Computed values

* Pd3CuGa2(110) surface [P4/mmm], 8.8-Å-thick slab: HSE06 (remark: doubtful: it includes the strain energy of another functional's geometry) surface energy 1.0 J/m2
* Mg2AgInS4 [Cm], (010) surface, 4.1 Å film: r2SCAN+D4 surface energy 0.5 J/m2
* ordered CdSe0.5Te0.5 [P3m1], Zn substituting for Cd (Zn(Cd)) (next to 1 Se and 3 Te), 1-in-16 replacement: r²SCAN lattice constant a 4.471 Å, lattice constant c 14.58 Å, mean distance from the doped site to its 4 nearest neighbours 2.608 Å, change in volume per atom -1.333 %
* Hf3C2Sn MAX phase, Cd substituting for Sn (Cd(Sn)), 1-in-6 replacement: SevenNet-l3i5 (machine-learned potential) substitution energy 0.9 eV
* Ca2Pd2Ga(100) surface [C2/c], 19.1-Å-thick slab: BEEF-vdW (remark: doubtful: it includes the strain energy of another functional's geometry) surface energy 0.8 J/m2
* HgSe(110) surface [Pmn21], 7.8-Å-thick slab: HSE06 ionization energy 5.9 eV; vs lab value: HgSe (F-43m): ionisation energy = 5.8 eV (photoelectric threshold)
* Cs3ClBr2(10-10) surface [P-3m1], 4.3-Å-thick slab: vdW-DF3-opt2 calculated band gap 3.1 eV
* SrMgIrGe2 [I-4m2], neutral Ge-on-Ir antisite, 25-atom cell, from the pure elements: r²SCAN defect formation energy 0.3 eV